With PBEsol, we obtain for orthorhombic Ba2MgSi in Amm2, orthorhombic (remark: without LO-TO splitting) a highest Γ-point phonon frequency of 275 cm⁻¹.
Calculations on orthorhombic Ca2MgPAs in Cmc21, orthorhombic with PBEsol (remark: without LO-TO splitting) yield a highest Γ-point phonon frequency of 351 cm⁻¹.
Calculations on tetragonal NaMg2AlS4 in I-42m, tetragonal with PBEsol (remark: without LO-TO splitting) yield a highest Γ-point phonon frequency of 438 cm⁻¹.
Calculations on tetragonal Rb2AgF5 in P4/mmm, tetragonal with PBEsol (remark: without LO-TO splitting) yield a highest Γ-point phonon frequency of 499 cm⁻¹.
With HSE06, we obtain for Sc2PtGa3 in P3m1 (remark: without LO-TO splitting) a highest Γ-point phonon frequency of 245 cm⁻¹.
With LDA, we obtain for CsMg4PAs2 in P4/mmm (remark: without LO-TO splitting) a highest Γ-point phonon frequency of 324 cm⁻¹.
Calculations on orthorhombic Sn2F3Cl in Cmcm, orthorhombic with PBEsol (remark: without LO-TO splitting) yield a highest Γ-point phonon frequency of 424 cm⁻¹.
Calculations on Ga3Sb3Te4Se2 in P-1 with PET-OMAD-S (machine-learned potential) (remark: without LO-TO splitting) yield a highest Γ-point phonon frequency of 149 cm⁻¹.
Calculations on SrCu2GeS2Se2 in C2 with PET-OMat-S (machine-learned potential) (remark: without LO-TO splitting) yield a highest Γ-point phonon frequency of 371 cm⁻¹.
With HSE06+D3(BJ), we obtain for trigonal Sn3SeS5 in P3m1, trigonal ((0001) plane strained biaxially by +1.5%, remaining dimensions unchanged) (remark: without LO-TO splitting) a highest Γ-point phonon frequency of 360 cm⁻¹.
With PBEsol, we obtain for HfZrO4 in Pmn21 (remark: without LO-TO splitting) a highest Γ-point phonon frequency of 684 cm⁻¹.
With PBEsol, we obtain for tetragonal Cs2NiBr5 in I4mm, tetragonal (remark: without LO-TO splitting) a highest Γ-point phonon frequency of 282 cm⁻¹.
With PET-OMAD-S (machine-learned potential), we obtain for tetragonal CaAuZn2Si in I4mm, tetragonal (-1.2% uniaxial deformation along [100]) (remark: without LO-TO splitting) a highest Γ-point phonon frequency of 340 cm⁻¹.
Calculations on HfTiMnAu in P4mm with PET-OMat-S (machine-learned potential) (remark: without LO-TO splitting) yield a highest Γ-point phonon frequency of 286 cm⁻¹.
With PBEsol, we obtain for rhombohedral CsBiSeTe in R3m, rhombohedral (remark: without LO-TO splitting) a highest Γ-point phonon frequency of 141 cm⁻¹.
Calculations on TaPd6Al in P4/mmm with PBEsol (remark: without LO-TO splitting) yield a highest Γ-point phonon frequency of 238 cm⁻¹.
With MACE-MPA-0 (machine-learned potential), we obtain for trigonal Ga5B3N6As2 in P3m1, trigonal (remark: without LO-TO splitting) a highest Γ-point phonon frequency of 985 cm⁻¹.
With rVV10, we obtain for trigonal SnMo3S2Se6 in P3m1, trigonal (remark: without LO-TO splitting) a highest Γ-point phonon frequency of 400 cm⁻¹.
With PET-OMat-S+D3(BJ) (machine-learned potential), we obtain for ZrVI6 in P-31m (at 2 GPa) (remark: not the ground state; without LO-TO splitting) a highest Γ-point phonon frequency of 231 cm⁻¹.
With HSEsol, we obtain for tetragonal FePt2Ni in P4/mmm, tetragonal (-0.75% uniaxial deformation along [001]) (remark: without LO-TO splitting) a highest Γ-point phonon frequency of 249 cm⁻¹.
With r2SCAN, we obtain for Ba2Tl2O5 in Ima2 (-1.2% biaxial strain in the (001) plane) (remark: without LO-TO splitting) a highest Γ-point phonon frequency of 587 cm⁻¹.
Calculations on trigonal ordered In0.75Al0.25As0.5Sb0.5 in P3m1, trigonal with GAM (remark: without LO-TO splitting) yield a highest Γ-point phonon frequency of 308 cm⁻¹.
With MACE-MPA-0 (machine-learned potential), we obtain for Heusler MnPd2Sn (remark: without LO-TO splitting) a highest Γ-point phonon frequency of 159 cm⁻¹.
With PET-OMat-S (machine-learned potential), we obtain for tetragonal Ti4AgAl5 in P4/mmm, tetragonal (remark: without LO-TO splitting) a highest Γ-point phonon frequency of 296 cm⁻¹.
With rVV10, we obtain for Cd2Al2S2Se3 in P-3m1 (on the lattice of Mg2Al2S2Se3) (remark: without LO-TO splitting) a highest Γ-point phonon frequency of 558 cm⁻¹.
With rev-vdW-DF2, we obtain for trigonal AgIrS2 in P-3m1, trigonal (remark: without LO-TO splitting) a highest Γ-point phonon frequency of 323 cm⁻¹.
Calculations on BeAg2TiO4 in I-42m with SevenNet-l3i5 (machine-learned potential) (remark: without LO-TO splitting) yield a highest Γ-point phonon frequency of 695 cm⁻¹.
Calculations on monoclinic Rh3PtGa2 in P2/m, monoclinic with r2SCAN (remark: without LO-TO splitting) yield a highest Γ-point phonon frequency of 249 cm⁻¹.
Calculations on monoclinic As2SSe2 in C2/m, monoclinic with rVV10 (remark: without LO-TO splitting) yield a highest Γ-point phonon frequency of 292 cm⁻¹.
Calculations on trigonal BaMg2Sb2 in P-3m1, trigonal with PBEsol (remark: without LO-TO splitting) yield a highest Γ-point phonon frequency of 237 cm⁻¹.
With HISS, we obtain for tetragonal CaGeN in P4/nmm, tetragonal (remark: without LO-TO splitting) a highest Γ-point phonon frequency of 795 cm⁻¹.
With HSE06, we obtain for cubic VIr3 in Pm-3m, cubic (+1.5% uniaxial deformation along [001]) (remark: without LO-TO splitting) a highest Γ-point phonon frequency of 195 cm⁻¹.